Formula & Case & Functional & Remark & Result \\
\hline
non-crystalline In–Ga–Zn oxide with [In]:[Ga]:[Zn] = 4:2:3 & O atom (bonded to 2 In and 1 Zn; 2.99 Å from the defect) at an O vacancy holding one H (charge -1; as H on metal; the missing O was bonded to 1 In, 1 Ga and 2 Zn; nearest metals In at 1.4 Å, In at 2.1 Å, In at 2.1 Å, Zn at 3.0 Å and Ga at 3.4 Å) & HSE06 on r²SCAN geometries & such values missed their lab check; a learned potential made the glass; metals trap two of the electrons, and in HSE06 such forms are almost never as stable as charge +1 & ¹⁷O QCC (C_Q) 6.50 MHz \\
wurtzite Al₀.₆₇Sc₀.₃₃N with 12.5% Y on the cation sublattice & zero stress, one Al₂₆Sc₁₆Y₆N₄₈ special quasirandom structure (SQS) & GGA-PBEsol & - & vL along c at constant D 7.77 km s⁻¹ \\